Computed values

triclinic TaIrRhCo in P-1 was studied in r2SCAN meta-GGA, where its Debye temperature (elastic) equals 455.1 K.
Within r²SCAN+D3(BJ), the (010) R-niobium pentoxide surface (7.6 Å thick film) is found to have an electron affinity (EA) of 3.74 eV. When Nb2O5 (phase not stated) is measured, the electron affinity is 4.33 eV.
Within HSE12s, hexagonal Mn3Ga in P6_3/mmc (remark: not the ground state) is found to have a density of electronic states g(E) within roughly 0.2 eV on either side of the Fermi level of 0.490 states/eV per atom, a DOS spin polarization near EF of -53.51 % and a maximum local spin moment of 3.792 μ_B. Measurements on Mn3Ga (D0_22, I4/mmm) find an ordered moment of 3.29 μB (for Mn, 2b site, total magnitude, tilted 21 deg from c-axis, neutron diffraction).
Within r2SCAN meta-GGA, the (100) tetragonal Cu5Zn2Al surface in I4/mmm (7.4 Å thick film) (remark: doubtful) is found to have a density of electronic states g(E) within roughly 0.2 eV on either side of the Fermi level of 0.364 states/eV per atom.
A platinum-on-palladium substitution (PtPd) (site 2 of 3) in rhombohedral Zr3Pd4 in R-3 (1 out of 16) was studied in r²SCAN-L, where its density of electronic states g(E) within roughly 0.4 eV on either side of the Fermi level equals 0.784 states/eV per atom.
Within DFT (PBEsol), the (110) tetragonal Sc5MnCu4 surface in P4/mmm (9.0 Å thick film) is found to have a work function Φ of 3.57 eV.
Within DFT-LDA, trigonal ordered Sn0.0625Si0.4375Ge0.5 in P3m1 is found to have a formation energy of 0.05 eV/atom.
Within HSE06 hybrid DFT, a (001) film of CsLiPbSe2 (about 10 Å thick (on the ordered crystal's own axes), with Tl for the outermost Cs) is found to have a calculated minimum vertical band gap of 1.688 eV.
A neutral Se vacancy (site 2 of 4) in Mo3VSe8 in Pmm2 (24-atom cell) was studied in HSE06 hybrid DFT (remark: doubtful: the cells may be in different spin or electronic states, so their differences needn't come from the stated change), where its density of electronic states g(E) within roughly 0.4 eV on either side of the Fermi level equals 0.083 states/eV per atom.
Within LDA (VWN), a neutral missing strontium atom (VSr) in trigonal Na2SrO2 in P-3m1 (periodic cell with 45 atoms) is found to have a total spin magnetic moment of the cell of 2 μ_B and a maximum local spin moment of 0.193 μ_B.
Within HSE06 hybrid DFT, orthorhombic La3Ga3Al8 in Immm is found to have a density of electronic states g(E) within roughly 0.4 eV on either side of the Fermi level of 0.276 states/eV per atom.
Within PBEsol+DMFT, ZrV7C4S4 in C2/m (close pair) is found to have a maximum PM-phase persistent d-shell moment of 0.309 μ_B and a largest unscreened (instantaneous) d-shell local moment of 1.832 μ_B.
Within r2SCAN meta-GGA, the (010) orthorhombic Sr2Zn3O5 surface in Immm (6.3 Å thick film) is found to have a surface formation energy of 0.86 J m⁻².
The (100) surface of WMoCr in P4/nmm (7.6 Å film) was studied in DFT-LDA, where its work function Φ equals 4.34 eV.
Within LAK, monoclinic ScInGaAlAs4 in Pm (remark: doubtful: it includes the strain energy of another functional's geometry) is found to have a ΔH_mix relative to In2GaAlAs4 (Amm2) and Sc2GaAlAs4 (Amm2) of 1.576 meV atom⁻¹.
L12 FePd3 in Pm-3m was studied in PBEsol+DMFT, where its maximum PM-phase persistent d-shell moment equals 2.989 μ_B and its largest unscreened (instantaneous) d-shell local moment equals 3.098 μ_B.